HSE06@PBE predicts that a sheet of SnMg2Br6 (both in-plane lattice constants changed by -1.5%) has an ionization potential (IP) of 6.8 eV.